First-principles data

crystal  space group  system  theory  remark  result
ZrF$_4$(100) in the β phase  -  reaction Zr* + F* + C2H6(g) → Zr(C2H5)* + HF(g) at a top Zr atom (originally bonded to 6 F), in-plane supercell area: 1.54 nm2  rev-vdW-DF2//r²SCAN+rVV10  not checked against measurements  reaction energy of the ligand's uptake 2.15 eV
loss of one B atom from adsorbed BBB to the surface, forming B2* and B*, on Si-terminated TaSi$_2$(10$\bar{1}$2)  -  -  r²SCAN+rVV10//rev-vdW-DF2  not checked against measurements; the surface itself rearranges  reaction energy (each species adsorbed separately) -0.07 eV
cubic nickel disilicide (NiSi$_2$)  Fm$\bar{3}$m  randomly placed Si atoms on Ni sites, Ni-site fraction 17%, overall site fraction 5.8/100  GGA-PBEsol  a cell changed shape, which a film might not allow  typical distance from Ni to the nearest Ni 3.75 Å; typical distance from Ni to the nearest Si 2.32 Å; typical distance from Si to the nearest Si 2.53 Å
InAs (F-43m) with Ge on 3.7% of the In sites (6.6×10²⁰ cm⁻³)  -  periodic array of neutral dopants, at the undoped r2SCAN+rVV10 lattice, no spin-orbit coupling  r²SCAN  the same calculation in HSE06 missed its lab check; the doped cell's gap is inverted  calculated change in the band gap on doping (between the host-like band edges) -0.206 eV
electron-attachment-induced fragmentation of vapor-phase ReOF$_3$ into ReOF$_2$⁻ and neutral F  -  -  PBE0-D3(BJ)//ωB97X-D3(BJ)  not checked against measurements; a ground state's spin is unsure  thermochemical threshold energy at 0 K 2.49 eV
4H-SiC (P63mc) doped with indium to 3.0×10²¹ cm⁻³ (6.25% of the carbon sites)  -  periodic supercell, dopant charge state q = 0, h site next to 4 Si, undoped r2SCAN cell parameters, site point group 3m, SOC not included  LAK on r²SCAN geometries  not checked against measurements; another form is close in energy, and other methods may prefer it; the conduction band edge is ill-defined  shift on doping of the fourth-lowest level into which the conduction band edge splits (majority spin) 0.379 eV; spectral weight of the fourth-lowest level into which the conduction band edge splits (majority spin) 13 %; shift on doping of the fifth-lowest level into which the conduction band edge splits (majority spin) 0.817 eV; spectral weight of the fifth-lowest level into which the conduction band edge splits (majority spin) 10 %
cubic carbon (C)  Fd$\bar{3}$m  substitutional Pd dopant  HSE  -  distance from the Pd atom to its nearest neighbour, C (charge +2) 1.83 Å; displacement of the Pd atom from the lattice site (charge +2) 0.03 Å; distance from the Pd atom to its nearest neighbour, C (charge +1) 1.84 Å; displacement of the Pd atom from the lattice site (charge +1) 0.11 Å; distance from the Pd atom to its nearest neighbour, C (charge 0) 1.81 Å; displacement of the Pd atom from the lattice site (charge 0) 0.25 Å
single Bi adatom on a free-standing pristine 1H-MoS$_2$ monolayer  -  where the adatom comes to rest  r²SCAN+rVV10  this method missed its lab check  distance from the sheet's mid-plane 4.50 Å
hexagonal AsNiPd  P$\bar{6}$2m  r²SCAN geometry  PBEsol + Boltzmann transport with a constant mean free path  the same calculation in r2SCAN missed its lab check  apparent carrier density from the size of the mean Hall coefficient at 295 K 10.9 ×10²² cm⁻³; Hall mobility at 295 K per nm of mean free path 0.455 cm²/(V s)
orthorhombic hafnium oxide (HfO$_2$)  Pca2$_1$  Cr in an interstitial position  HSE  a lower state may be missing; a further charge may be stable; this method missed its lab check  lowest stable charge 0.00 e
amorphous Ga-Zn-O with Ga:Zn = 1:5  -  O atom (bonded to 4 Zn at 1.82 to 2.18 Å), quenched sample no. 2, free of defects  r²SCAN  such values missed their lab check; a learned potential made the glass  quadrupole coupling C_Q of ¹⁷O 3.50 MHz; field-gradient asymmetry η 0.29
monoclinic (P21/c) Hf0.5Zr0.5O2 with Si on 6.25% of the cation sites  -  clamped to the polar phase's (111) plane at +3% biaxial strain, in its own lowest orientation, one quasi-random Hf15Zr15Si2O64 cell  GGA-PBEsol  not checked against measurements  shortest edge of the pseudocubic cell 4.972 Å; middle edge of the pseudocubic cell 5.178 Å; longest edge of the pseudocubic cell 5.274 Å